First-principles data

PBEsol gives a free-standing 1.06 nm thick (10-10) film of cobalt metal in No. 194 (10-atomic-layer slab, Co-terminated on both sides with an unrelaxed first interlayer spacing of 0.71 Å) a density of states at the Fermi level of 0.827 states/(eV atom).
scalar-relativistic PBE0 predicts that an isolated system of one neutral phosphorus atom and one neutral niobium atom (lowest electronic state found, relative to the separated-atom limit) (remark: not checked against measurements) has an interaction energy at a separation of 0.2 Å of 11189.0 eV, an interaction energy at a separation of 0.25 Å of 6850.7 eV, an interaction energy at a separation of 0.3 Å of 4476.1 eV, an interaction energy at a separation of 0.35 Å of 3099.1 eV, an interaction energy at a separation of 0.4 Å of 2235.5 eV and an interaction energy at a separation of 0.45 Å of 1612.4 eV.
HISS + one-dimensional multiphonon theory with HSE06 coupling gives the C self-interstitial (Cᵢ) in 4H-carborundum (spin magnetic moments of 0 and 1 μB in charge states +2 and +1, respectively) (remark: such values missed their lab check badly, and real capture can be far faster) a direct nonradiative multiphonon hole capture cross section at T = 300 K, initial charge state +1 of 3.1e-19 cm².
r²SCAN predicts that Sc-doped polar orthorhombic (Pca2_1) Hf₀.₅Zr₀.₅O₂ with Sc on 6.25% of cation sites, compensating vacancies on 1.56% and uncompensated vacancies on 3.12% of the O sites (zero stress, one Hf₁₅Zr₁₅Sc₂O₆₁ SQS supercell, coherent switching, oxygen moving across the cation planes, Pbcm pathway) (remark: the same calculation in r2SCAN+rVV10 missed its lab check; real films switch at far lower fields) has an intrinsic coercive field for forward switching, from the steepest slope of the energy path of 16.5 MV/cm and a backward intrinsic coercive field (maximum-slope estimate from the switching path) of 15.8 MV/cm.
rev-vdW-DF2 predicts that the reaction Ni(CH2CHCH2)Cp(g) + AlI3(g) → NiAl(s) + 8/5 CpH(g) + 13/10 I2(g) + 2/5 HI(g) (remark: this method missed its lab check, putting depositions too far uphill) has a ΔEel for the reaction of 1.21 eV, a reaction free energy at 200 °C with each gas at 1 bar of 0.40 eV, a reaction free energy at 300 °C with each gas at 1 bar of 0.24 eV and a reaction free energy at 400 °C with each gas at 1 bar of 0.09 eV.
r2SCAN+rVV10 predicts that W(NtBu)2(NMe2)2 adsorbed on TiN(111), with a full layer of NH in the places of the next N (adsorbed without dissociation, 0.68/nm²) (remark: an idealized termination) has a slab deformation energy of 0.02 eV, a molecular deformation energy on adsorption of 0.02 eV, an interaction energy between the deformed adsorbate and the deformed surface of -1.00 eV and a nonlocal dispersion contribution to the adsorption energy of -0.80 eV.
r2SCAN+rVV10 predicts that (Be, Zr)-codoped w-AlN with Be on 8.33% and Zr on 8.33% of cation sites (fully relaxed, single Al₄₀Be₄Zr₄N₄₈ SQS, single domain) (remark: not checked against measurements) has a piezoelectric coefficient e33 of 1.89 C/m2, a piezoelectric coefficient e31 of -0.66 C/m2, a piezoelectric coefficient e15 of -0.29 C/m2 and an e31,f of -1.39 C/m2.
r²SCAN predicts that a Zn atom (neighbours O at 1.93, 1.95, 1.96 and 1.99 Å; nearest metal Zn at 2.99 Å; 4.02 Å from the defect) at interstitial H (charge 0; as H on metal; nearest metals Zn at 1.8 Å, Ga at 2.6 Å, Zn at 2.8 Å, In at 2.8 Å and In at 3.1 Å) in amorphous oxide with a metal composition of In:Ga:Zn = 4:2:3 (remark: a learned potential made the glass; the structure isn't a minimum in HSE06; this form is never the stable one in HSE06) has a s-orbital spin population in the atom's PAW sphere of 0.000 electrons, an atomic p spin population (PAW sphere) of 0.003 electrons and an on-site d spin population (PAW sphere) of 0.007 electrons.